Computed values

Within r²SCAN+U+rVV10, Cl6 Cs1 Ni1 W1 in Pmma, No. 51 is found to have a calculated E_g^dir of 2.69 eV.
MgCu3Au6 in P4/mmm was studied in r²SCAN, where its shear modulus μ equals 26 GPa and its Young's modulus equals 73 GPa.
NaLu5S8 in P2/m was studied in r²SCAN, where its average volume per atom equals 23.3 Å³/atom.
Within r²SCAN, Ti3Sb2Te in P63/mmc is found to have a density ρ of 6.37 g cm⁻³, a decomposition energy (negative if stable) of 33 meV per atom, a cohesive energy (E_coh) of 4.19 eV per atom and a Fermi-level density of states of 0.67 per eV per atom.
Within GGA-PBE, Br1 Zr1 in C2/m, No. 12 is found to have a heat of formation of -0.84 eV per atom.
Within r²SCAN+U, K1 Mn5 O10 in C2/m, No. 12 is found to have a heat of formation of -1.90 eV per atom.
B2 Mn2 Ni1 O6 in Pnnm, No. 58 was studied in r²SCAN+U (remark: the magnetic order is undecided), where its largest atomic magnetic moment equals 4.25 μ_B, its magnetization equals 0.21 T and its magnetic energy difference ΔE = E_other − E_FM (lowest-energy other order) equals -18 meV per magnetic atom.
Within HSEsol, Cl2 Cs2 I2 Pb1 in I4/mmm, No. 139 is found to have a magnetic moment per atom of 0.00 Bohr magnetons per atom.
ScHSe in P-6m2 was studied in r²SCAN+rVV10, where its density ρ equals 5.03 g cm⁻³, its decomposition energy (negative if stable) equals -74 meV per atom and its cohesive energy (E_coh) equals 4.54 eV per atom.
Within GGA-PBE, TiCuSi in Pnma is found to have a shear modulus μ of 77 GPa and a Young's modulus of 197 GPa.
Ag1 Cl6 Fe1 in P-1, No. 2 was studied in r²SCAN+rVV10, where its density ρ equals 3.32 g cm⁻³, its decomposition energy (negative if stable) equals 52 meV per atom and its cohesive energy (E_coh) equals 2.76 eV per atom.
Within r²SCAN, Al8 Ni4 Sc1 in I4/mmm, No. 139 is found to have an average volume per atom of 13.8 Å³/atom.
Within r²SCAN+D4, Te2 Ti1 Zr2 in I4/mmm, No. 139 is found to have a heat of formation of -0.81 eV per atom.
Within r²SCAN+rVV10, Cs1 La1 O2 in P-3m1, No. 164 is found to have a calculated energy band gap of 2.06 eV.
Within r²SCAN+rVV10, Fe1 Li2 N2 in Ibam, No. 72 (spin-unpolarized) is found to have a calculated energy band gap of 0.00 eV.
Al2 Eu1 O6 Y1 in Pmc21, No. 26 was studied in GGA-PBE, where its magnetic moment per atom equals 0.60 Bohr magnetons per atom.
RbKPa2Si4O14 in Amm2 was studied in r²SCAN, where its heat of formation equals -3.20 eV per atom.
Within PBEsol+U+V, Cu1 F6 Fe1 in R-3, No. 148 (element: Cu) is found to have an average U value from linear response theory of 8.53 eV, an average metal–ligand intersite Hubbard V from linear response of 1.47 eV and a d-projected weight at the valence-band maximum (VBM) within PBEsol+U+V of 13 %.
Cu1 Hf1 Rb1 S3 in Cmcm, No. 63 was studied in r²SCAN, where its magnetic moment per atom equals 0.00 Bohr magnetons per atom.
Within r²SCAN+rVV10, ordered Sr0.5Ca0.5I2 in P2/m, No. 10 is found to have a heat of formation of -1.89 eV per atom.
Within r²SCAN+U, Ge1 Mn2 O6 Ru1 in R3, No. 146 is found to have a density ρ of 5.87 g cm⁻³ and a decomposition energy (negative if stable) of 32 meV per atom.
Cl11 Mo3 O3 in P1, No. 1 (transition: Curie) was studied in r²SCAN+U+rVV10 fit to orders, where its Curie–Weiss temperature Θ_CW from exchange parameters fitted to magnetic orderings equals 0.0 K.
vacancy-ordered double perovskite Rb2TeCl6 in Fm-3m was studied in HSE, where its calculated E_g^dir equals 3.51 eV.
Within HSE, Br6 Cu2 Sn1 in R-3, No. 148 is found to have a calculated energy band gap of 1.15 eV.
Within HSEsol, Al1 Cl4 Hg1 Li1 in I-4, No. 82 is found to have a calculated energy band gap of 4.85 eV.
Mn1 Ni2 Sn1 in P4/mmm, No. 123 was studied in r²SCAN, where its calculated energy band gap equals 0.00 eV.
F6 Pb1 Pd1 in R-3, No. 148 was studied in r²SCAN, where its magnetic moment per atom equals 0.00 Bohr magnetons per atom.
Cs3 I3 O7 in P1, No. 1 was studied in r²SCAN+rVV10, where its calculated energy band gap equals 2.28 eV.
Hf1 Mo1 in P4/nmm, No. 129 was studied in GGA-PBE, where its magnetic moment per atom equals 0.00 Bohr magnetons per atom.
Within r²SCAN, RbVCl3 in P63/mmc is found to have a magnetic moment per atom of 0.00 Bohr magnetons per atom.
Within r²SCAN, lithiophilite (LiMnPO4) is found to have a density ρ of 3.48 g cm⁻³, a decomposition energy (negative if stable) of -14 meV per atom and a cohesive energy (E_coh) of 5.23 eV per atom. Experiment gives it a density of 3.34 g/cm³ (lithiophilite, specific gravity).
Within HSE, Li1 Lu2 Nb1 O6 in Pmn21, No. 31 is found to have a magnetic moment per atom of 0.00 Bohr magnetons per atom.